Formula & Space group & System & Method & Remark & Work function [eV] & observed \\
\hline
(110) InSb-IV surface & Cmcm & 4.3 Å film & LDA & doubtful: the cells may differ in a second way, such as a distortion that only some of them made, so their differences needn't come from the stated change & 4.83 & InSb (F-43m): work function 4.75 eV (single crystal, (110) face, n-type) \\
Cd4HgO5 & I4/m & (001) surface, 9.4 Å film & PBEsol+D3(BJ) & doubtful & 5.05 & - \\
(010) cementite-type Cr$_{3}$C surface & - & 6.6 Å film & PBEsol & - & 4.16 & - \\
(100) orthorhombic TiCu$_{2}$ surface & Cmcm & 3.9 Å film & WC & - & 4.62 & - \\
(010) monoclinic Ir$_{7}$Rh$_{3}$ surface & C2/m & 5.7 Å film & HSE03 & - & 5.30 & - \\
AgAuSn & F-43m & (110) surface, 9.0 Å film & r²SCAN & - & 4.50 & - \\
(10$\bar{1}$0) hexagonal NbNi$_{2}$ surface & P6$_{3}$/mmc & 8.2 Å film & BEEF-vdW & - & 4.45 & - \\
(010) monoclinic La$_{6}$NO$_{5}$ surface & C2/m & 5.4 Å film & r²SCAN & - & 2.62 & - \\
Au8In & C2/m & (100) surface, 17.2 Å film & r²SCAN & doubtful & 4.91 & - \\
PdNi4 & - & (110) film, about 8 Å thick ({210} on the underlying cubic axes), with Co for the outermost Ni & HSE06 & - & 4.07 & - \\
SrMg2Rh2 & P4/mbm & (100) surface, 11.6 Å film & LDA & - & 4.08 & - \\
(11$\bar{2}$0) trigonal FeCo$_{5}$Pd$_{2}$ surface & P3m1 & 5.1 Å film & r²SCAN & - & 4.58 & - \\
(0001) rhombohedral Pd$_{3}$AuBi$_{2}$Sb$_{6}$ surface & R$\bar{3}$ & 11.1 Å film & r²SCAN+SOC & - & 4.25 & - \\
(11$\bar{2}$0) trigonal PdAuCuSn$_{2}$ surface & P3m1 & 6.6 Å film & N12 & - & 4.11 & - \\
(10$\bar{1}$0) hexagonal La$_{3}$IrNi$_{2}$Zn$_{3}$ surface & P$\bar{6}$2m & 18.5 Å film & PBEsol & - & 2.72 & - \\
(010) orthorhombic NiCu$_{5}$ surface & Amm2 & 3.8 Å film & PBEsol & - & 4.61 & - \\